Computed values

Within optB88-vdW//rev-vdW-DF2, RuHF4* + H* → RuF4* + H2* on Al-terminated RuAl(100) (remark: the same calculation in rev-vdW-DF2 missed its lab check) is found to have an activation barrier from reactants adsorbed at infinite separation of 1.91 eV.

the sublimation Rh2(C11H19N2)4(s) → Rh2(C11H19N2)4(g) (C11H19N2 has SMILES CC(C)(C)c1cc(C(C)(C)C)[n-]n1) (molecular solid crystallizing in C2/c, primitive cell containing 2 formula units) was studied in PBE0-D4//rev-vdW-DF2 (remark: the same calculation in rev-vdW-DF2 missed its lab check on differences between like compounds), where its energy of sublimation in the static-lattice approximation equals 152.6 kJ/mol, its Δ_subH at 298 K equals 150.1 kJ/mol and its static sublimation energy (D4 dispersion term only) equals 181.3 kJ/mol.